Computed values

bare Cu(111), surface Cu atom (bonded to 9 Cu, and to Sb of the adsorbate; level with the adsorbate-free surface's top heavy atom; one of 3 alike) beside reacted SbCl3 (split into Sb (on Cu) and 3 × Cl (on Cu)), coverage 1.14 per nm²
functional: r²SCAN on r²SCAN+rVV10 geometries
remark: other products may be lower
Bader charge of Cu (ground state): -0.08 e
Bader charge of Cu (with the core hole, counting its charge): 0.42 e